Computed values

Formula & Symmetry & System & Method & Calculated band gap [eV] \\
\hline
Al2AsP & R3m, no. 160 & (0001) biaxial strain, ε = +1.2% & PBE0 & 2.84 \\